Calculated properties

Q³ α-cristobalite SiO2(101) surface (4.9 SiOH nm⁻²), band of the O-H stretch of hydrogen-bonded OH bonded to Si (the higher in wavenumber of 2 such; one mode per cell) at the reacting site after the step O-SiMe3* + ZrCp(NMe2)3 → O-Zr(C5H5)(NMe2)2* + SiMe3(NMe2) (earlier: SiMe3(NMe2) binds at O-H and loses NMe2 as HNMe2), slab model with a cell area of 1.6 nm²; r²SCAN+rVV10 (remark: not checked against measurements; the product may have lower forms); infrared intensity (per cell, field normal to the surface): 17 km/mol
a-InGaZnO4 with 6.9 surface OH sites per nm², band of the symmetric Ga-C stretch of CH3 bonded to Ga (one mode per cell) at the reacting site before the step O-GaMe2* + H2O → O-GaMe(OH)* + CH4 (earlier: GaMe3 binds at O-H and loses Me as CH4), slab model with a cell area of 1.2 nm²; rev-vdW-DF2 (remark: such values missed their lab check in r2SCAN+rVV10; one small patch, and a learned potential made the glass); harmonic wavenumber: 515 cm-1
hydroxylated α-phase Al2O3(0001) at 15.3 bridging OH per nm², reaction O-H* + B(OiPr)3 → O-B(OiPr)2* + iPrOH (first ligand exchange), computational cell spanning 1.37 nm^2; RPBE//r²SCAN+rVV10 (remark: r2SCAN+rVV10 missed its lab check on barriers; a higher saddle may lie on the way; a lower path may exist); activation barrier (from the adsorbed state): 1.98 eV; transition-state energy (relative to the separated reactants): 2.68 eV; reverse barrier (from the adsorbed products): 1.77 eV; overall barrier (largest rise from any state to a later one, desorption included): 2.68 eV
RuO2 (P4_2/mnm), V_Ru–N complex, N neighboring 1 O, after a single O hop from its own site to one normally held by Ru; r²SCAN (remark: not checked against measurements; run without spin, though r2SCAN would give the crystal moments); binding energy of interstitial N to the vacancy (positive if they attract, without zero-point energy): 2.75 eV; binding energy of interstitial N to the vacancy (positive if they attract, with zero-point energy): 2.72 eV
monoclinic HfO2 (P21/c), Sn on Hf's site next to W on Hf's site, charge -1, spin 1/2, about C1 symmetry, nucleus: Hf with 7 O at 2.05 to 2.24 Å, 3.4 Å from the atom with the most spin; r²SCAN on HSE06 geometries (remark: this charge is never the stable one; may be spin-contaminated); net spin on the atom (in its Voronoi cell): 0.005 electrons
the reaction Cu(hfac)(cod)* → Cu(cyclo[CH2CH2CHCHCH2CHCHCH])(hfac)* + H* on Al-terminated θ-CuAl2(001) precovered with 3.8 CH3 per nm², 1.83 nm² cell, cod: 1,5-cyclooctadiene, hfac: hexafluoroacetylacetonate; harmonic transition-state theory on rev-vdW-DF2 (remark: this method missed its lab check on clean surfaces' barriers; the surface itself rearranges; the search may have missed a lower arrangement of the layer; may be too fast, as any rise to the separated fragments isn't counted); log10 of the reaction probability per collision from the gas (300 °C, if the layer doesn't block it): 0.0
GaN (P6_3mc), ordered substitutional alloy with B occupying 1/8 of the Ga sites, wurtzite phase, neutral Ga7BN8 cell with P3m1 symmetry, under uniaxial tensile stress in the [0001] direction; GGA-PBEsol (remark: not checked against measurements; earlier instabilities weren't tested); ideal tensile strength (first peak of the true stress): 28.1 GPa; engineering tensile strain at the peak stress: 9.4 %; change in the ideal tensile strength from the pure host's: -16.3 %
In-Zn-O in the amorphous phase (In:Zn at. ratio 1:3), Zn atom (bonded to 4 O at 1.87 to 2.07 Å), non-defective cell, melt-quench realization 7; r²SCAN with semicore states (remark: such values missed their lab check; a learned potential made the glass); quadrupole coupling C_Q of ⁶⁷Zn: -23.3 MHz
fluorinated MgO(111), with 13.1 bridging F per nm², after adsorbing 1.1 HF per nm², reaction HF(g) → HF(surface, split or whole), 0.92 nm² cell; rev-vdW-DF2//r²SCAN+rVV10 (remark: not checked against measurements); mean reaction energy (from zero up to this coverage): -0.13 eV
acid dissociation equilibrium [Ru(C2H7NO)2(H2O)2]³⁺ ⇌ [Ru(C2H6NO)(C2H7NO)(H2O)2]²⁺ + H⁺ in water, ligand, in any protonation state: ethanolamine; ωB97M-V/SMD//B3LYP-D4 with 12 explicit outer waters (remark: this method missed its lab check; the method's mean absolute error on like measurements is 1.6 log units; a structure keeps a stray imaginary mode); pKa at 25 °C: 0.1; standard Gibbs energy of reaction at 25 °C: 0.8 kJ/mol
gas-phase dissociative electron attachment e⁻ + InMe2(SiMe3) → InMe2⁻ + SiMe3; CCSD(T)//ωB97X-D3(BJ) (remark: not checked against measurements); thermochemical threshold energy at 0 K: 1.36 eV
elementary step HCOOH* → CHOH* + O* on PF3-covered Mo(110) with 3.6 preadsorbed PF3 per nm², periodic surface cell of 1.12 square nanometres; optB88-vdW//rev-vdW-DF2 (remark: the same calculation in rev-vdW-DF2 missed its lab check on clean surfaces' barriers; any barrier to entering the layer is left out); energy of the transition state relative to the gas-phase reactant: -1.55 eV
Al,V-codoped polar orthorhombic HfO2 (Pca2₁) with 3.12% Al and 3.12% V on the cation sites, stress-free, Hf30AlVO64 SQS supercell, one configuration; HSE06 on r²SCAN+rVV10 geometries (remark: not checked against measurements); theoretical band gap (counting any defect levels): 3.03 eV
the reaction O2* → 2 O* on Ru(10-15) precovered with 0.6 cymene per nm², 1.69 nm² cell, cymene: p-cymene; harmonic transition-state theory on optB88-vdW//rev-vdW-DF2 (remark: the same calculation in rev-vdW-DF2 missed its lab check on clean surfaces' barriers; the search may have missed a lower arrangement of the layer); log10 of the backward rate constant in s⁻¹ (300 °C, per site at unit coverages): -17.9
ordered AlSb0.5As0.5 (P-4m2), Ag_{Al} defect, alloy with ordered site occupancies; r²SCAN+rVV10 (remark: the spin is unsure); unpaired electrons (charge 0): 0.0; unpaired electrons (charge -1): 1; unpaired electrons (charge -2): 0.0; local moment on the Ag atom (charge -1, in its PAW sphere): 0.09 μB
SiH3SiHSiH3 adsorbed on Ru/Si-terminated CsCl-type RuSi(110) precovered with 3.1 PF3 per nm², 0.97 nm² cell; rev-vdW-DF2 (remark: an adsorbate has partly split; an adsorbed state may be short-lived); shortest bond from adsorbate Si to surface Ru: 2.39 Å; shortest bond from adsorbate Si to surface Si: 2.89 Å; shortest bond from adsorbate H to surface Ru: 1.73 Å; longest Si-H bond length within the adsorbate: 1.69 Å; longest Si-Si bond length within the adsorbate: 2.87 Å
Si(100)-(2×1) with the dangling bond of every dimer atom saturated by one F, reacted trisilylamine (split into FH8NSi3 (with F from the slab, with no bond to the surface) and H (on Si)), adsorption density 0.85 nm⁻²; r²SCAN on r²SCAN+rVV10 geometries (remark: other products may be lower); shift of the vacuum level by the adsorbate (relative to the adsorbate-free surface): -0.67 eV
TiAl (P4/mmm), Br migration by the interstitial mechanism, in the slowest direction, within the (001) plane; r²SCAN + harmonic transition-state theory (remark: not checked against measurements; run without spin, though r2SCAN would give the crystal moments; most of the impurity would be trapped at vacancies, so a measured diffusivity would be lower); log10 of the diffusivity in m²/s (100 °C): -29.4; log10 of the diffusivity in m²/s (400 °C): -19.0; log10 of the diffusivity in m²/s (800 °C): -14.1; activation energy of diffusion (Arrhenius slope at 400 °C): 1.74 eV; log10 of the diffusion prefactor D0 in m²/s (400 °C): -5.9
zinc-blende GaSb (F-43m), Be on Ga's site next to Te on Sb's site, charge 0, C3v symmetry; RPBE at r²SCAN's lattice; mean distance from Be to 3 Sb neighbours (for the defect's Be, 64-site cell, one k-point): 2.457 Å
atomic S on the Rh(110) surface, 1.6 S atoms/nm², most stable site; r²SCAN+rVV10 on rescaled rev-vdW-DF2 geometries (remark: the same calculation in rev-vdW-DF2 missed its lab check on pure metals); adsorption energy (S taken from gaseous H2S minus H2, negative if exothermic): -2.55 eV
In-Ga-O in the amorphous phase (In:Ga at. ratio 3:1), In atom (bonded to 5 O; to 6 O without the defect; 3.20 Å from the defect) at interstitial H (charge +1; as a hydroxyl; nearest metals Ga at 2.5 Å, In at 2.5 Å, In at 2.6 Å, In at 2.6 Å and In at 3.1 Å); r²SCAN (remark: not checked against measurements; a learned potential made the glass; without the cell's charged background, about 0.2 eV higher per unit of positive charge; with the core hole its sign may differ); initial-state In 1s binding-energy shift (relative to its element's mean in the defect-free film): -0.24 eV; initial-state In 1s binding-energy shift (relative to the same atom without the defect): -0.05 eV
gaseous In(EtCp)Me2, name: (ethylcyclopentadienyl)dimethylindium; binary-encounter-Bethe (BEB) theory on G0W0 levels//ωB97X-D3(BJ) (remark: not checked against measurements); total electron-impact ionization cross section at 50 eV: 28.6 Å²; total electron-impact ionization cross section at 70 eV: 29.9 Å²; total electron-impact ionization cross section at 100 eV: 28.8 Å²; total electron-impact ionization cross section at 200 eV: 22.7 Å²; total electron-impact ionization cross section at 500 eV: 13.4 Å²; total electron-impact ionization cross section at 1000 eV: 8.12 Å²
bilayer of WSSe (S-W-Se from the bottom) over WSSe (Se-W-S from the bottom) at the stacking midway between AbA BcB and AbA CaC, +4% in-plane biaxial strain, sites labeled bottom to top, uppercase for anions and lowercase for cations; r²SCAN+rVV10 (remark: not checked against measurements); energy relative to AbA BcB stacking: 17.41 meV per unit cell; interlayer spacing between the facing atomic planes: 3.154 Å
(O2)_i in amorphous In–Ga–Zn–O (In:Ga:Zn = 4:1:1), averaged over sites bordering voids; HSE06 + transition-state theory with r²SCAN prefactors (remark: a learned potential made the glass; not checked against measurements; it may sooner change its charge at most sites; a lower hop is often missed; one hop doesn't show how mobile it is); log10 of the lowest-barrier hop's rate per second (charge 0, O2 moves to another place, at 100 °C): -11.5; log10 of the lowest-barrier hop's rate per second (charge 0, O2 moves to another place, at 250 °C): -4.8; log10 of the lowest-barrier hop's rate per second (charge 0, O2 moves to another place, at 400 °C): -1.1
bare diamond(100), with symmetric dimers (2×1), Si atom (in C2H6ClSi; bonded to 2 C and Cl, and to C of the surface) of reacted SiMe3Cl (split into C2H6ClSi (on C) and CH3 (on C)), coverage 0.99 per nm²; PBEsol ΔSCF on r²SCAN+rVV10 geometries (remark: its lab check passed, but had no case like this; other products may be lower); core-level Si 2p3/2 binding energy (from the vacuum level of the adsorbate-free surface, calibrated to one measured line): 106.64 eV
single Co adatom on Co(0001) with a 3:1 Co:Pt mixed surface layer; RPBE (remark: the added element's arrangement is assumed); distance to the nearest Co atom (at its lowest site): 2.29 Å; height above the clean surface's outermost atom (at its lowest site): 1.51 Å; Bader charge (at its lowest site): 0.17 e; magnitude of its Hirshfeld spin moment (at its lowest site): 2.17 μB
gas-phase dissociative ionization e⁻ + GeH3(NHtBu) → GeH3 + NHtBu⁺ (rearranged) + 2 e⁻; CCSD(T)//ωB97X-D3(BJ) (remark: not checked against measurements); thermochemical threshold energy at 0 K: 8.40 eV
amorphous In-Zn oxide (In:Zn = 1:5), O atom (bonded to 4 Zn; 3.09 Å from the defect) at an O vacancy holding one H (charge -1; as H on metal; the missing O was bonded to 2 In and 2 Zn; nearest metals Zn at 1.8 Å, Zn at 2.0 Å, In at 2.3 Å, In at 2.7 Å and Zn at 3.4 Å); LAK on r²SCAN geometries (remark: such values missed their lab check; a learned potential made the glass; it may ionize in a larger cell; metals trap two of the electrons, and in HSE06 such forms are almost never as stable as charge +1); quadrupole coupling C_Q of ¹⁷O: -1.46 MHz
ScAl (Pm-3m), freestanding 0.49 nm (111) film, 5-atomic-layer slab with two Al-terminated surfaces; RPBE on rescaled r²SCAN geometries (remark: this method missed its lab check on elements' work functions; partly reconstructed from the ideal cut); work function: 3.24 eV
zinc-blende InP (F-43m), Si on In's site next to a vacancy of In, charge -1, spin 1/2, about C1 symmetry, nucleus: P with 4 In at 2.56 to 2.60 Å, 4.05 Å from the atom with the most spin; HSE (remark: the isotropic part lacks core polarization); isotropic ³¹P hyperfine coupling a: 35.8 MHz; axial ³¹P hyperfine coupling b (A∥ = a + 2b): 15.0 MHz
clean platinum (111) surface, ordered monolayer of the thiol C7H8S (R-SH → RS* + ½ H2, R = benzyl), areal density 3.75 nm⁻², 1-molecule supercell; BEEF-vdW on rev-vdW-DF2 geometries (remark: not checked against measurements); reaction energy per molecule (from the uncoated surface and the gas, negative if favourable): -1.40 eV; work function of the uncoated surface: 5.93 eV
saddle-point configuration for an inward F hop at the Si-terminated ZrSi2(021) surface, axes c < a < b, 1.6 F atoms/nm², between its most stable site up to 2.58 Å deep and that 2.58 to 5.16 Å deep; rev-vdW-DF2 (remark: the saddle leads to a state with a displaced host atom); height of F above the clean surface's top atoms: -3.45 Å; distance from F to the nearest Si: 1.72 Å; distance from F to the nearest Zr: 2.14 Å; Bader charge of F: -0.94 e